First-principles data

compound & space group & functional & average volume per atom [A^3/atom] \\
\hline
rhombohedral Bi1 La6 O12 & R-3 & r2SCAN & 17 \\